Computed values

| formula | symmetry | system | method | remark | result |
|---|---|---|---|---|---|
| bixbyite In2O3 | Ia-3 | Fe on In's site, S6-symmetric In site, neutral, 5 unpaired electrons, 1e20 defects/cm³ | PBEsol (partly with r2SCAN force constants) + T-matrix and Boltzmann transport | the same calculation in r2SCAN missed its lab check; leaves out scattering by the defect's spin or reorientation | κ<sub>ph</sub> at T = 200 K 21.0 W/m·K; κ<sub>ph</sub> at T = 400 K 9.01 W/m·K; κ<sub>ph</sub> at T = 600 K 5.99 W/m·K |
| α-cristobalite SiO2(101) with 4.9 single silanols per nm² | - | etch step (*O)3GeF + HCl(g) → (*O)2GeClF + *OH (HCl breaking the Ge-O back bond; Ge in place of the reacting Si atom), 1.63 nm² cell | transition-state theory on RPBE//r2SCAN+rVV10 | r2SCAN+rVV10 missed its lab check on barriers | log10 of the reaction rate per free site in s⁻¹ from the gas phase at 1 Torr and 25 °C -14.7; log10 of the reaction rate per free site in s⁻¹ from the gas phase at 1 Torr and 250 °C -7.4; log10 of the reaction rate per free site in s⁻¹ from the gas phase at 1 Torr and 600 °C -3.4 |
| (0001)-oriented α-Al<sub>2</sub>O<sub>3</sub> with a hydroxylated surface (15.3 bridging OH sites/nm²) | - | band of the symmetric Al-O stretch of O bonded to two Al and Hf (mixed with the Hf-O stretch of O bonded to two Al and Hf; skeletal bend at Al bonded to six O; one mode per cell) at the reacting site after the step O-H* + Hf(OMe)4 → O-Hf(OMe)3* + MeOH, cell area 1.4 nm² | rev-vdW-DF2 | the product may have lower forms | mean bond distance of the stretching bonds 1.808 Å |
| host-network oxygen near the interface of a-InGaZn<sub>4</sub>O<sub>7</sub> covered by a-Al<sub>2</sub>O<sub>3</sub> | - | 6.4 Å into the amorphous InGaZn4O7 from interface 1, total charge +1, reaction: O-H → H on another O, sought towards the channel's middle | HISS | one path at one site in one model; the products have a lower arrangement; not checked against measurements | E<sub>a</sub>,rev 0.38 eV; reaction energy, ΔE 0.22 eV |
| ditantalum silicide (Ta<sub>2</sub>Si) | I4/mcm, #140 | Si randomly substituted for Ta, 6.2 defects per 100 lattice sites, i.e. 9% of the Ta sublattice | LDA on PBEsol geometries | - | DOS at E<sub>F</sub> 0.56 states/(eV atom) |
| gas-phase reaction SnMe3(nPr) → SnHMe3 + propene | - | - | ωB97M(2)//PBE0-D3(BJ) | not checked against measurements | reaction enthalpy ΔH<sub>r</sub> at T = 298 K 98.6 kJ/mol |
| gas-phase dissociative electron attachment e⁻ + Mo(Me-amd) → Mo⁻ + Me-amd | - | Me-amd: N,N'-dimethylacetamidinato | CCSD(T)//ωB97X-D3(BJ) | not checked against measurements | thermodynamic energy threshold E<sub>thr</sub> at 0 K 2.05 eV |
| nickel monosilicide (NiSi) | Pnma, #62 | vacancy-mediated migration of lithium, Si sublattice, paired with V_Si, lattice parameters b < a < c | optB86b-vdW on r2SCAN geometries | not checked against measurements; activation energies built on it missed their lab check | diffusion barrier along [010] 1.12 eV; upper bound on the barrier to 3D long-range migration, E<sub>m</sub> 1.52 eV; highest saddle-point energy for solute jumps, relative to the most stable solute–vacancy pair 0.39 eV |
| layered hexagonal (held flat) Al0.75Sc0.25N with La on 8.33% of the cation sites | - | clamped to the wurtzite phase's (0001) plane at +2% biaxial strain, one quasi-random Al32Sc12La4N48 cell | r2SCAN+rVV10 | not checked against measurements | energy above the wurtzite film 226.4 meV per formula unit |
| zirconium(IV) oxide (ZrO<sub>2</sub>) | Pca2<sub>1</sub>, #29 | substitutional aluminum impurity at the zirconium site | r²SCAN | - | aluminum Bader net charge at a total defect charge of +1 2.60 e; aluminum Bader net charge at a total defect charge of -1 2.59 e |
| the reaction SiI3OC(CH3)(CHC(CH3)(O))* → acac* + SiI3* on Si-terminated CoSi2(111) | - | acac: acetylacetonate | rev-vdW-DF2 | not checked against measurements; a lower, chelated state may have been missed | energy change of the surface reaction, each species adsorbed on its own -0.68 eV |
| bare Cu(111) slab | - | reaction [C2H5O]* + Ru(EtCp)2 → EtCp* + [C2H5O]Ru(EtCp) (Ru(EtCp)2 = bis(ethylcyclopentadienyl)ruthenium) at a full inhibitor layer of ethanol (bound by EtOH → C2H5O* + ½ H2; 4.7 per nm²), 1.48 nm² supercell | rev-vdW-DF2//r2SCAN+rVV10 | not checked against measurements | net reaction energy with reactants and products at infinite separation 2.16 eV |